{"formula": "a-Si3N4 with an areal density of 4.3 per nm² for NH2 and 4.3 per nm² for NH", "case": "tricarbonyl(trimethylenemethane)ruthenium adsorbed on a full inhibitor layer of butanal (bound by butanal → C4H8O*; 0.9 per nm²), surface cell area 1.16 nm²", "xc": "r²SCAN+rVV10", "remark": "one patch of a glass that a learned potential made; the slab has a lower form", "minimum C(molecule)–H(surface) distance [angstrom]": 2.40, "height of the precursor's Ru relative to the undisturbed layer's topmost non-H atom [angstrom]": -1.6, "Bader net charge of the adsorbate [e]": -0.01}
{"formula": "methylated amorphous SiO2 (a model of SiOCH), with 2.8 Si-CH3 and 1.4 OH per nm²", "case": "bis(ethylcyclopentadienyl)ruthenium adsorbed, 1.45 nm² cell", "xc": "r²SCAN+rVV10", "remark": "one patch of a glass that a learned potential made; the slab may have a lower form", "minimum C(molecule)–H(surface) distance [angstrom]": 2.10, "Bader net charge of the adsorbate [e]": 0.03}
{"formula": "amorphous Al2O3 surface bearing 7.2 OH groups per nm²", "case": "3-hexyne adsorbed, surface cell area 1.11 nm²", "xc": "r²SCAN+rVV10", "remark": "includes a surface proton's move; one patch of a glass that a learned potential made; the slab has a lower form", "minimum C(molecule)–H(surface) distance [angstrom]": 2.25, "Bader net charge of the adsorbate [e]": 0.04}